Calculated properties

Task: estimate the LAK on r2SCAN geometries result for GaSb:Cd (F-43m, N_Cd = 2.7×10²⁰ cm⁻³, 1.56% of Ga sites) (regular array of uncharged dopant atoms, r2SCAN+rVV10-optimized cell of the undoped host, spin-orbit effects omitted) (remark: not checked against measurements).
Answer: hole–dopant scattering potential (rms matrix element × cell volume) for states 0.45 Å⁻¹ apart and 0.22 eV from the band edge 72 eV Å³

Q: What does DFT (r2SCAN) give for BAs (F-43m) with Be on 1.56% of the B sites (5.7×10²⁰ cm⁻³) (periodic array of neutral dopants, at the undoped r2SCAN lattice, no spin-orbit coupling) (remark: not checked against measurements)?
A: The hole–dopant scattering potential (rms matrix element × cell volume) for states 0.57 Å⁻¹ apart and 0.35 eV from the band edge is 31 eV Å³.

Q: What does HSE06 on r2SCAN+rVV10 geometries give for vanadium-doped 2H-MoS₂ (P63/mmc) at a doping level of 5.8×10²⁰ atoms/cm³ (3.12% Mo-site substitution) (non-SOC calculation, bulk layered phase, ordered array of charge-neutral dopants, undoped lattice constants from r2SCAN+rVV10) (remark: not checked against measurements)?
A: The hole–dopant scattering potential (rms matrix element × cell volume) for states 0.57 Å⁻¹ apart and 0.48 eV from the band edge is 120 eV Å³.

Task: estimate the TASK on r2SCAN geometries result for P-doped ZnSe (F-43m, 6.25% of Se sites substituted, 1.4×10²¹ cm⁻³) (periodic charge-neutral doping, pristine r2SCAN lattice constants, SOC not included) (remark: not checked against measurements).
Answer: hole–dopant scattering potential (rms matrix element × cell volume) for states 0.78 Å⁻¹ apart and 0.21 eV from the band edge 110 eV Å³